First-principles data

compound  symmetry  functional  average linear thermal expansion coefficient at 300 K (machine-learning potential) [10⁻⁶/K]  mean linear thermal expansion coefficient from 300 to 1000 K predicted by a machine-learning potential [10⁻⁶/K]  average Grüneisen parameter at 300 K from a machine-learning potential  linear thermal expansion coefficient along the a axis at 300 K from a machine-learning potential [10⁻⁶/K]  b-axis CTE at 300 K (ML potential) [10⁻⁶/K]  thermal expansion coefficient along the c axis at 300 K from a machine-learned potential [10⁻⁶/K]
LiCuIn2S4  I-4, #82  PET-OMAD, quasi-harmonic to first order (on a structure that the potential relaxed and DFT didn't)  7.5  8.8  0.68  12.1  12.1  -1.8